Relaxed structures from a DFT study of a Si vacancy near the interface of SiO2 on Si(001) (model 3)

They can include metastable forms and reference structures, such as a clean host or a free molecule. Learned potentials proposed many of the starting structures, and made any amorphous part.

A periodic cell (H6O69Si132, charge +2), relaxed in HSE06:
207
Lattice="10.8886 0 0 0 10.8886 0 0.5359 0.1607 30.0152" pbc="T T T"
O 2.835 8.154 0.209
O 8.33 2.679 0.303
Si 4.415 4.094 0.64
Si 1.675 7.066 0.638
Si 1.294 1.252 0.741
Si 3.95 9.279 0.668
Si 7.257 1.534 0.801
Si 7.47 7.351 0.815
Si 9.157 9.08 0.77
Si 9.448 3.747 0.868
Si 2.842 5.384 1.884
Si 8.333 5.488 2.01
Si 0.102 8.176 1.994
Si 5.593 8.171 1.996
Si 2.828 10.881 2.004
Si 5.676 2.743 2.073
Si 8.309 10.815 2.13
Si 0.057 2.583 2.212
Si 4.232 1.354 3.347
Si 1.508 4.054 3.348
Si 4.231 6.719 3.311
Si 6.984 4.128 3.424
Si 9.727 6.763 3.403
Si 1.459 9.529 3.379
Si 6.859 9.537 3.447
Si 9.639 1.232 3.553
Si 2.865 2.699 4.721
Si 2.857 8.12 4.667
Si 8.297 8.133 4.723
Si 8.291 2.705 4.784
Si 0.177 5.404 4.755
Si 5.563 5.411 4.768
Si 5.536 10.903 4.788
Si 0.151 10.808 4.854
Si 1.513 1.34 6.117
Si 6.921 1.358 6.14
Si 4.216 4.025 6.131
Si 9.691 4.045 6.104
Si 1.526 6.777 6.093
Si 6.931 6.791 6.095
Si 4.178 9.491 6.08
Si 9.642 9.458 6.156
Si 8.298 5.411 7.43
Si 5.56 8.153 7.444
Si 0.139 2.685 7.474
Si 5.553 2.656 7.532
Si 2.864 5.415 7.464
Si 0.157 8.113 7.486
Si 2.849 10.848 7.471
Si 8.281 10.864 7.48
Si 9.658 1.328 8.833
Si 1.512 4.037 8.81
Si 6.973 4.045 8.806
Si 9.672 6.725 8.8
Si 4.213 6.8 8.82
Si 1.509 9.501 8.847
Si 6.886 9.516 8.826
Si 4.202 1.249 8.895
Si 8.299 8.166 10.112
Si 2.868 2.689 10.185
Si 8.28 2.681 10.198
Si 5.559 5.405 10.152
Si 11.019 5.371 10.158
Si 2.868 8.132 10.235
Si 11.026 10.857 10.183
Si 5.529 10.752 10.319
Si 7.12 6.614 11.363
Si 1.53 1.313 11.522
Si 6.844 1.374 11.549
Si 9.679 4.031 11.526
Si 4.23 4.067 11.538
Si 1.467 6.746 11.497
Si 9.635 9.487 11.494
Si 4.215 9.332 11.806
Si 2.952 5.529 12.839
Si 10.966 8.094 12.816
Si 8.228 10.862 12.769
Si 11.089 2.699 12.882
Si 8.346 5.419 12.941
Si 5.552 2.771 12.98
Si 2.849 10.893 12.992
Si 4.353 7.227 13.871
Si 9.556 1.349 14.091
Si 1.379 9.468 14.142
Si 1.596 4.12 14.198
Si 6.912 4.204 14.322
Si 9.668 6.815 14.302
Si 6.968 9.645 14.343
Si 4.179 1.436 14.378
Si 5.721 5.973 15.435
Si 2.854 8.221 15.421
Si 10.846 10.786 15.401
Si 8.347 2.752 15.526
Si 11.1 5.415 15.548
Si 8.203 8.162 15.599
Si 3.038 3.018 15.739
Si 5.537 10.926 15.676
O 1.037 0.869 16.144
Si 4.207 4.763 16.707
Si 10.12 3.68 16.754
Si 1.788 6.612 16.804
Si 7.245 1.226 16.92
Si 3.985 9.631 16.887
Si 9.335 9.816 16.891
O 2.334 2.643 17.212
Si 6.884 7.131 17.249
Si 0.821 2.037 17.25
O 8.319 0.094 17.414
O 2.997 5.661 17.357
H 3.061 10.58 17.561
O 5.192 4.225 17.872
H 9.718 4.093 18.107
O 1.042 7.321 18.057
O 6.678 2.055 18.191
O 9.879 8.984 18.169
Si 5.37 8.558 18.394
O 11.171 1.303 18.573
Si 6.286 3.504 18.81
O 7.601 4.457 18.915
O 9.572 6.455 18.909
Si 10.605 7.715 18.894
Si 8.011 6.021 19.142
O 5.984 9.851 19.201
O 4.787 7.531 19.525
Si 10.877 1.287 20.168
O 5.635 3.286 20.241
O 11.077 8.187 20.351
O 9.289 1.19 20.507
O 4.686 0.854 20.647
O 0.584 2.663 20.72
O 7.729 6.347 20.705
Si 5.636 10.445 20.686
O 0.677 10.819 20.735
O 3.161 2.922 21.051
Si 4.569 7.703 21.139
Si 4.66 2.388 21.169
O 7.021 10.893 21.348
O 1.578 4.995 21.433
Si 10.928 9.459 21.35
O 3.059 7.258 21.473
O 4.868 9.26 21.483
Si 8.579 0.227 21.619
Si 1.715 3.376 21.62
O 9.337 9.688 21.556
O 5.566 6.772 21.986
Si 7.037 6.142 22.177
Si 2.347 6.092 22.342
O 6.966 4.579 22.601
O 5.253 2.53 22.661
O 0.765 9.166 22.743
O 8.757 0.869 23.075
O 1.437 2.871 23.118
O 3.486 5.254 23.122
O 1.385 6.741 23.45
O 7.788 6.949 23.355
Si 6.211 3.489 23.55
H 1.892 3.266 23.866
Si 0.688 8.104 23.957
O 10.059 7.763 24.303
O 7.225 2.543 24.368
Si 8.091 1.184 24.506
O 5.325 4.292 24.639
Si 3.929 5.09 24.659
Si 8.62 7.221 24.721
O 7.168 10.808 24.962
O 1.403 8.719 25.244
O 2.741 4.2 25.326
O 4.091 6.532 25.345
O 9.311 1.442 25.529
O 8.759 5.825 25.545
O 7.957 8.366 25.66
O 5.442 8.804 25.76
Si 6.881 9.543 25.944
H 2.893 10.625 25.969
O 0.767 2.667 26.182
Si 4.548 7.628 26.445
Si 2.172 9.448 26.461
Si 2.043 3.546 26.629
Si 10.159 2.22 26.652
O 9.37 3.6 27.004
Si 8.987 5.179 27.012
O 3.236 8.355 27.057
O 3.138 2.604 27.346
O 5.327 4.115 27.444
O 6.928 10.151 27.455
O 1.635 4.744 27.623
O 5.39 6.802 27.568
O 1.099 9.928 27.581
O 10.196 6.002 27.742
O 5.375 1.411 27.797
O 7.617 5.36 27.844
O 10.349 1.159 27.875
Si 4.582 2.795 28.033
Si 6.036 5.42 28.116
Si 6.163 0.195 28.527
Si 0.59 5.491 28.591
Si 11.026 10.749 28.582
O 9.929 9.727 29.221
O 1.397 6.677 29.34
H 7.711 7.26 29.404
O 5.127 10.155 29.364
O 7.224 0.889 29.526
O 4.409 3.105 29.619
O 10.923 4.425 29.666
O 5.785 5.328 29.728
H 2.397 2.365 29.804
O 0.955 0.337 29.895

A periodic cell (H6O69Si132, charge +1, net moment 1 μB), relaxed in HSE06:
207
Lattice="10.8886 0 0 0 10.8886 0 0.5359 0.1607 30.0152" pbc="T T T"
O 2.829 8.154 0.209
O 8.325 2.678 0.305
Si 4.414 4.095 0.649
Si 1.671 7.064 0.647
Si 3.945 9.277 0.674
Si 1.293 1.256 0.752
Si 7.253 1.534 0.811
Si 7.467 7.353 0.824
Si 9.156 9.083 0.779
Si 9.442 3.747 0.874
Si 2.837 5.383 1.891
Si 8.329 5.487 2.017
Si 0.098 8.175 2.003
Si 5.588 8.17 2.002
Si 2.824 10.879 2.012
Si 5.672 2.742 2.082
Si 8.304 10.816 2.139
Si 0.05 2.583 2.219
Si 4.227 6.717 3.32
Si 4.227 1.352 3.358
Si 1.503 4.052 3.358
Si 6.98 4.126 3.434
Si 9.722 6.762 3.413
Si 1.455 9.527 3.391
Si 6.852 9.535 3.455
Si 9.635 1.233 3.564
Si 2.859 2.696 4.732
Si 2.854 8.116 4.677
Si 8.287 8.132 4.731
Si 8.286 2.702 4.796
Si 0.171 5.402 4.766
Si 5.556 5.406 4.779
Si 5.531 10.9 4.8
Si 0.145 10.806 4.864
Si 1.509 1.337 6.131
Si 4.213 4.016 6.146
Si 9.684 4.044 6.118
Si 1.521 6.775 6.104
Si 6.922 6.787 6.106
Si 4.173 9.487 6.094
Si 6.915 1.355 6.154
Si 9.63 9.457 6.164
Si 8.287 5.407 7.441
Si 11.021 2.681 7.486
Si 2.86 5.411 7.475
Si 0.145 8.114 7.488
Si 5.554 8.149 7.458
Si 2.844 10.844 7.485
Si 8.273 10.861 7.496
Si 5.546 2.643 7.552
Si 9.65 1.327 8.85
Si 1.509 4.031 8.821
Si 6.964 4.04 8.824
Si 9.663 6.726 8.806
Si 4.202 6.799 8.834
Si 6.878 9.512 8.846
Si 4.206 1.226 8.922
Si 1.494 9.496 8.854
Si 8.305 8.172 10.127
Si 2.872 2.682 10.191
Si 8.268 2.673 10.218
Si 5.55 5.404 10.167
Si 11.008 5.37 10.157
Si 2.847 8.135 10.24
Si 11.02 10.856 10.199
Si 5.518 10.717 10.365
Si 7.134 6.601 11.364
Si 1.535 1.311 11.533
Si 9.681 4.029 11.532
Si 1.45 6.74 11.499
Si 9.623 9.502 11.523
Si 6.849 1.351 11.577
Si 4.222 4.063 11.552
Si 4.202 9.256 11.854
Si 2.941 5.534 12.845
Si 10.96 8.095 12.826
Si 8.218 10.851 12.836
Si 11.099 2.708 12.889
Si 5.552 2.765 12.988
Si 8.357 5.425 12.958
Si 2.856 10.883 12.998
Si 4.338 7.27 13.801
Si 9.578 1.364 14.09
Si 1.598 4.124 14.198
Si 1.369 9.479 14.152
Si 6.914 4.205 14.325
Si 9.66 6.834 14.328
Si 6.883 9.556 14.268
Si 4.191 1.422 14.392
Si 5.713 6.004 15.392
Si 2.858 8.225 15.408
Si 10.852 10.812 15.417
Si 8.349 2.745 15.534
Si 11.104 5.423 15.547
Si 8.241 8.229 15.631
Si 3.05 3.024 15.729
Si 5.576 10.923 15.675
O 1.062 0.902 16.134
Si 4.223 4.781 16.668
Si 10.119 3.691 16.754
Si 1.801 6.618 16.796
Si 7.244 1.21 16.925
Si 3.996 9.643 16.864
Si 9.365 9.819 16.907
Si 0.837 2.062 17.243
O 2.348 2.672 17.214
Si 6.888 7.146 17.212
O 3.015 5.668 17.345
O 8.326 10.976 17.433
H 3.06 10.564 17.561
O 5.224 4.24 17.825
H 9.733 4.108 18.112
O 1.062 7.314 18.065
O 6.707 2.067 18.203
O 9.954 9.047 18.217
Si 5.373 8.555 18.365
O 11.204 1.323 18.576
Si 6.301 3.522 18.784
O 7.609 4.479 18.921
O 9.571 6.495 18.9
Si 10.63 7.734 18.895
Si 8.007 6.053 19.114
O 5.991 9.842 19.19
O 4.786 7.538 19.515
Si 10.887 1.284 20.16
O 5.619 3.318 20.211
O 11.105 8.166 20.372
O 9.297 1.18 20.498
O 4.706 0.866 20.625
O 0.575 2.654 20.749
O 7.73 6.375 20.69
Si 5.643 10.446 20.663
O 0.685 10.815 20.731
O 3.159 2.915 21.045
Si 4.669 2.401 21.138
Si 4.571 7.714 21.122
Si 10.94 9.452 21.344
O 7.026 10.882 21.343
O 1.584 4.992 21.436
O 3.064 7.262 21.471
O 4.862 9.274 21.472
Si 8.585 0.215 21.603
Si 1.72 3.371 21.622
O 9.347 9.678 21.55
O 5.568 6.791 21.985
Si 7.042 6.162 22.155
Si 2.352 6.096 22.335
O 5.263 2.546 22.633
O 6.972 4.598 22.588
O 0.765 9.178 22.751
O 8.762 0.855 23.065
O 1.458 2.878 23.13
O 3.49 5.261 23.123
O 7.793 6.958 23.348
O 1.389 6.745 23.445
Si 6.219 3.501 23.525
H 1.925 3.28 23.866
Si 0.692 8.107 23.954
O 7.233 2.549 24.341
O 10.066 7.761 24.31
Si 8.094 1.189 24.488
O 5.334 4.291 24.627
Si 3.939 5.092 24.655
Si 8.62 7.227 24.714
O 7.168 10.82 24.965
O 1.409 8.714 25.246
O 2.753 4.206 25.332
O 4.104 6.533 25.346
O 9.314 1.453 25.514
O 8.752 5.833 25.545
O 7.959 8.376 25.653
O 5.445 8.809 25.765
Si 6.883 9.552 25.943
H 2.894 10.623 25.976
O 0.771 2.671 26.181
Si 4.553 7.63 26.447
Si 2.172 9.444 26.464
Si 10.16 2.223 26.643
Si 2.046 3.551 26.63
O 9.372 3.604 26.995
Si 8.987 5.183 27.009
O 3.239 8.352 27.059
O 3.138 2.607 27.35
O 5.328 4.116 27.445
O 6.929 10.156 27.456
O 1.633 4.746 27.625
O 5.396 6.803 27.571
O 1.096 9.924 27.581
O 10.197 6.004 27.738
O 5.372 1.411 27.8
O 7.618 5.358 27.844
O 10.345 1.155 27.86
Si 4.583 2.797 28.038
Si 6.037 5.42 28.121
Si 6.161 0.195 28.534
Si 0.586 5.491 28.595
Si 11.025 10.752 28.582
O 9.93 9.734 29.227
O 1.393 6.675 29.345
H 7.711 7.263 29.411
O 5.124 10.152 29.365
O 7.221 0.89 29.53
O 4.412 3.108 29.621
O 10.913 4.423 29.664
O 5.785 5.327 29.73
H 2.402 2.375 29.824
O 0.961 0.352 29.882

A periodic cell (H6O69Si132), relaxed in HSE06:
207
Lattice="10.8886 0 0 0 10.8886 0 0.5359 0.1607 30.0152" pbc="T T T"
O 2.832 8.143 0.205
O 8.328 2.666 0.305
Si 4.418 4.085 0.655
Si 1.675 7.053 0.653
Si 3.949 9.265 0.68
Si 1.298 1.246 0.758
Si 7.255 1.523 0.818
Si 7.475 7.342 0.83
Si 9.162 9.073 0.786
Si 9.443 3.735 0.881
Si 2.841 5.371 1.896
Si 8.334 5.476 2.026
Si 0.103 8.163 2.009
Si 5.593 8.157 2.005
Si 2.827 10.866 2.018
Si 5.675 2.731 2.088
Si 8.307 10.804 2.144
Si 0.053 2.571 2.222
Si 4.235 6.704 3.325
Si 4.231 1.339 3.365
Si 1.507 4.039 3.364
Si 6.985 4.113 3.443
Si 9.727 6.75 3.422
Si 1.461 9.513 3.399
Si 6.856 9.522 3.46
Si 9.639 1.221 3.57
Si 2.865 2.685 4.74
Si 2.864 8.103 4.682
Si 8.29 8.119 4.74
Si 8.291 2.688 4.804
Si 0.178 5.389 4.773
Si 5.56 5.393 4.789
Si 5.537 10.887 4.806
Si 0.148 10.793 4.87
Si 1.514 1.324 6.137
Si 9.686 4.034 6.126
Si 1.536 6.762 6.107
Si 6.926 6.775 6.119
Si 4.181 9.473 6.103
Si 6.919 1.34 6.163
Si 4.221 4.001 6.159
Si 9.636 9.441 6.173
Si 0.137 2.669 7.488
Si 2.874 5.402 7.487
Si 8.293 5.393 7.451
Si 0.156 8.092 7.485
Si 5.557 8.138 7.474
Si 2.851 10.832 7.492
Si 8.274 10.843 7.507
Si 5.561 2.631 7.565
Si 1.514 4.021 8.824
Si 6.947 4.05 8.844
Si 9.665 6.731 8.807
Si 4.215 1.21 8.934
Si 9.649 1.32 8.852
Si 4.215 6.78 8.86
Si 1.495 9.483 8.853
Si 6.891 9.491 8.869
Si 11.002 5.355 10.148
Si 8.3 8.118 10.133
Si 2.882 2.677 10.194
Si 8.268 2.67 10.215
Si 5.605 5.438 10.201
Si 2.844 8.126 10.242
Si 11.022 10.848 10.194
Si 5.512 10.685 10.384
Si 1.54 1.3 11.529
Si 9.679 4.024 11.541
Si 4.234 4.082 11.535
Si 1.438 6.729 11.49
Si 7.01 6.774 11.531
Si 9.613 9.487 11.496
Si 6.845 1.342 11.57
Si 4.184 9.219 11.894
Si 2.934 5.531 12.837
Si 10.944 8.086 12.817
Si 8.221 10.839 12.821
Si 11.099 2.696 12.866
Si 8.347 5.43 12.9
Si 5.547 2.768 12.975
Si 2.845 10.868 12.991
Si 4.295 7.307 13.778
Si 9.569 1.366 14.075
Si 1.342 9.478 14.143
Si 1.591 4.114 14.18
Si 6.882 9.521 14.227
Si 6.915 4.223 14.293
Si 9.645 6.804 14.308
Si 4.185 1.414 14.374
Si 5.685 6.015 15.348
Si 2.821 8.226 15.408
Si 10.829 10.81 15.403
Si 8.329 2.747 15.51
Si 11.097 5.412 15.531
Si 8.238 8.211 15.61
Si 5.571 10.899 15.638
Si 3.045 3.018 15.711
O 1.049 0.877 16.14
Si 4.213 4.785 16.637
Si 10.105 3.68 16.732
Si 1.786 6.609 16.784
Si 3.985 9.641 16.848
Si 7.231 1.197 16.892
Si 9.347 9.807 16.885
Si 0.827 2.057 17.225
O 2.338 2.666 17.198
Si 6.868 7.136 17.183
O 3.008 5.665 17.332
O 8.307 10.963 17.421
H 3.08 10.575 17.57
O 5.213 4.241 17.8
H 9.725 4.093 18.095
O 1.047 7.288 18.069
O 6.686 2.054 18.175
O 9.944 9.041 18.203
Si 5.364 8.545 18.342
O 11.204 1.338 18.578
Si 6.284 3.511 18.751
O 7.593 4.465 18.913
O 9.548 6.486 18.889
Si 10.61 7.722 18.875
Si 7.981 6.044 19.085
O 5.986 9.825 19.185
O 4.776 7.532 19.504
Si 10.874 1.277 20.15
O 5.598 3.305 20.182
O 11.08 8.151 20.361
O 9.283 1.169 20.488
O 4.692 0.851 20.615
Si 5.632 10.432 20.649
O 7.713 6.364 20.672
O 0.666 10.803 20.72
O 0.554 2.636 20.775
O 3.145 2.896 21.043
Si 4.659 2.389 21.116
Si 4.564 7.705 21.106
Si 10.921 9.438 21.327
O 7.01 10.874 21.342
O 1.575 4.977 21.438
O 3.058 7.249 21.464
O 4.851 9.264 21.466
O 9.33 9.667 21.546
Si 8.571 0.205 21.592
Si 1.71 3.356 21.626
O 5.558 6.784 21.979
Si 7.034 6.154 22.136
Si 2.346 6.085 22.327
O 5.259 2.537 22.611
O 6.965 4.591 22.577
O 0.752 9.166 22.735
O 8.754 0.843 23.056
O 1.463 2.874 23.141
O 3.483 5.252 23.12
O 7.788 6.945 23.335
O 1.384 6.737 23.439
Si 6.212 3.49 23.507
H 1.931 3.286 23.872
Si 0.684 8.1 23.94
O 7.226 2.539 24.327
O 10.059 7.752 24.302
Si 8.091 1.182 24.479
O 5.326 4.273 24.615
Si 3.938 5.083 24.649
Si 8.613 7.216 24.702
O 7.167 10.814 24.965
O 1.402 8.712 25.231
O 2.751 4.205 25.335
O 4.114 6.524 25.336
O 9.314 1.452 25.5
O 8.75 5.825 25.538
O 7.952 8.367 25.641
O 5.441 8.805 25.767
Si 6.882 9.546 25.943
H 2.892 10.61 25.97
O 0.772 2.664 26.182
Si 4.553 7.619 26.444
Si 2.165 9.433 26.455
Si 10.159 2.214 26.637
Si 2.048 3.543 26.634
O 9.371 3.596 26.986
Si 8.989 5.177 27.004
O 3.23 8.336 27.045
O 3.145 2.598 27.344
O 5.334 4.105 27.439
O 6.932 10.148 27.455
O 1.635 4.735 27.631
O 5.393 6.791 27.566
O 1.09 9.913 27.569
O 10.203 5.994 27.728
O 10.34 1.14 27.848
O 5.375 1.399 27.797
O 7.619 5.353 27.836
Si 4.588 2.787 28.038
Si 6.038 5.41 28.121
Si 6.163 0.185 28.538
Si 0.586 5.482 28.6
Si 11.026 10.743 28.58
O 9.936 9.725 29.229
O 1.394 6.665 29.346
H 7.721 7.252 29.416
O 5.126 10.139 29.363
O 7.223 0.884 29.529
O 4.419 3.1 29.617
O 10.903 4.413 29.659
O 5.788 5.315 29.727
H 2.412 2.368 29.834
O 0.972 0.352 29.865

A periodic cell (H6O69Si132, net moment 2 μB), relaxed in HSE06:
207
Lattice="10.8886 0 0 0 10.8886 0 0.5359 0.1607 30.0152" pbc="T T T"
O 2.829 8.14 0.205
O 8.326 2.663 0.305
Si 4.415 4.084 0.656
Si 1.673 7.051 0.655
Si 3.946 9.262 0.68
Si 1.297 1.242 0.757
Si 7.253 1.521 0.819
Si 7.472 7.338 0.828
Si 9.159 9.071 0.784
Si 9.441 3.732 0.88
Si 2.839 5.369 1.897
Si 8.332 5.472 2.025
Si 0.1 8.161 2.009
Si 5.59 8.153 2.003
Si 2.824 10.862 2.018
Si 5.672 2.729 2.087
Si 8.304 10.801 2.144
Si 0.051 2.567 2.222
Si 4.232 6.701 3.326
Si 4.228 1.336 3.364
Si 1.504 4.036 3.364
Si 6.983 4.111 3.443
Si 9.724 6.746 3.421
Si 1.458 9.511 3.399
Si 6.853 9.515 3.459
Si 9.636 1.217 3.569
Si 2.862 2.681 4.739
Si 2.859 8.099 4.683
Si 8.289 8.115 4.74
Si 8.288 2.684 4.803
Si 0.174 5.385 4.772
Si 5.559 5.391 4.789
Si 5.533 10.879 4.802
Si 0.145 10.79 4.87
Si 1.511 1.321 6.138
Si 9.683 4.03 6.125
Si 1.53 6.758 6.107
Si 6.925 6.772 6.119
Si 4.176 9.47 6.104
Si 6.916 1.329 6.156
Si 4.218 3.998 6.156
Si 9.636 9.438 6.174
Si 0.134 2.666 7.489
Si 2.869 5.399 7.484
Si 8.292 5.389 7.451
Si 0.152 8.087 7.491
Si 5.554 8.135 7.473
Si 2.845 10.829 7.493
Si 8.273 10.838 7.505
Si 5.558 2.62 7.553
Si 1.509 4.021 8.825
Si 6.946 4.031 8.827
Si 9.657 6.73 8.813
Si 4.209 1.212 8.93
Si 9.648 1.314 8.853
Si 4.213 6.773 8.856
Si 1.494 9.479 8.861
Si 6.89 9.487 8.867
Si 8.281 8.107 10.143
Si 2.874 2.674 10.195
Si 8.27 2.669 10.213
Si 5.599 5.406 10.174
Si 11.003 5.358 10.152
Si 2.854 8.126 10.248
Si 11.012 10.839 10.202
Si 5.518 10.698 10.374
Si 1.533 1.298 11.531
Si 9.676 4.027 11.542
Si 4.228 4.078 11.532
Si 1.441 6.735 11.495
Si 6.974 6.739 11.513
Si 9.594 9.481 11.504
Si 6.845 1.349 11.572
Si 4.201 9.242 11.886
Si 2.948 5.545 12.838
Si 10.941 8.091 12.819
Si 8.2 10.836 12.831
Si 11.096 2.699 12.869
Si 8.336 5.431 12.895
Si 5.543 2.772 12.977
Si 2.848 10.873 12.995
Si 4.337 7.317 13.784
Si 9.562 1.364 14.075
Si 1.345 9.481 14.144
Si 1.589 4.13 14.177
Si 6.917 4.222 14.296
Si 9.628 6.816 14.302
Si 6.834 9.554 14.261
Si 4.177 1.429 14.38
Si 5.698 6.012 15.362
Si 2.838 8.233 15.4
Si 10.829 10.813 15.404
Si 8.329 2.748 15.513
Si 11.089 5.427 15.525
Si 8.22 8.228 15.605
Si 3.036 3.033 15.711
Si 5.554 10.935 15.677
O 1.043 0.887 16.14
Si 4.211 4.791 16.642
Si 10.104 3.692 16.729
Si 1.788 6.62 16.776
Si 7.23 1.214 16.911
Si 3.972 9.649 16.864
Si 9.339 9.816 16.884
Si 0.821 2.067 17.225
O 2.332 2.677 17.199
Si 6.871 7.146 17.191
O 3.004 5.673 17.332
O 8.305 10.973 17.428
H 3.051 10.559 17.596
O 5.209 4.243 17.806
H 9.719 4.105 18.09
O 1.048 7.304 18.057
O 6.701 2.07 18.2
O 9.937 9.046 18.199
Si 5.361 8.551 18.347
O 11.197 1.346 18.576
Si 6.284 3.527 18.763
O 7.59 4.484 18.922
O 9.554 6.494 18.896
Si 10.613 7.732 18.871
Si 7.986 6.06 19.093
O 5.986 9.832 19.188
O 4.78 7.536 19.511
Si 10.871 1.287 20.151
O 5.594 3.324 20.193
O 11.09 8.165 20.354
O 9.281 1.177 20.493
O 4.698 0.863 20.616
O 7.717 6.38 20.68
Si 5.633 10.44 20.652
O 0.667 10.816 20.723
O 0.552 2.649 20.77
O 3.143 2.9 21.047
Si 4.659 2.399 21.121
Si 4.565 7.714 21.112
Si 10.925 9.447 21.325
O 7.011 10.877 21.347
O 1.577 4.986 21.436
O 3.059 7.257 21.468
O 4.848 9.274 21.469
O 9.333 9.672 21.543
Si 8.572 0.209 21.594
Si 1.707 3.365 21.625
O 5.56 6.795 21.988
Si 7.036 6.164 22.142
Si 2.347 6.092 22.328
O 5.258 2.546 22.617
O 6.965 4.6 22.581
O 0.753 9.172 22.733
O 8.755 0.843 23.06
O 1.455 2.883 23.14
O 3.482 5.256 23.122
O 7.792 6.952 23.341
O 1.382 6.742 23.439
Si 6.213 3.497 23.511
H 1.925 3.294 23.869
Si 0.686 8.108 23.94
O 7.227 2.544 24.327
O 10.062 7.762 24.308
Si 8.088 1.184 24.48
O 5.328 4.281 24.619
Si 3.936 5.086 24.651
Si 8.617 7.223 24.707
O 7.161 10.818 24.966
O 1.411 8.72 25.227
O 2.75 4.204 25.334
O 4.106 6.527 25.34
O 9.309 1.452 25.505
O 8.753 5.831 25.542
O 7.954 8.372 25.646
O 5.441 8.804 25.767
Si 6.88 9.548 25.944
H 2.895 10.617 25.98
O 0.769 2.663 26.18
Si 4.551 7.621 26.446
Si 2.167 9.437 26.457
Si 10.157 2.215 26.639
Si 2.045 3.543 26.632
O 9.37 3.598 26.987
Si 8.987 5.178 27.006
O 3.23 8.34 27.049
O 3.14 2.599 27.344
O 5.329 4.105 27.44
O 6.928 10.149 27.456
O 1.63 4.736 27.626
O 5.391 6.792 27.567
O 1.085 9.913 27.568
O 10.199 5.995 27.735
O 5.37 1.399 27.799
O 7.615 5.351 27.835
O 10.338 1.142 27.851
Si 4.584 2.788 28.038
Si 6.035 5.409 28.122
Si 6.158 0.185 28.54
Si 0.584 5.48 28.602
Si 11.023 10.742 28.58
O 9.932 9.724 29.228
O 1.393 6.662 29.347
H 7.72 7.249 29.414
O 5.122 10.138 29.364
O 7.219 0.883 29.53
O 4.414 3.101 29.617
O 10.904 4.408 29.659
O 5.785 5.314 29.727
H 2.411 2.364 29.833
O 0.97 0.348 29.866
